Compound  Symmetry  System  Functional  Remark  Substitution energy E_sub [eV]
ZnSiO3 (zinc metasilicate)  Ibam  gallium replacing silicon (Ga_Si), substitution level 1/12  optB86b-vdW  doubtful: it includes the strain energy of another functional's geometry  5.33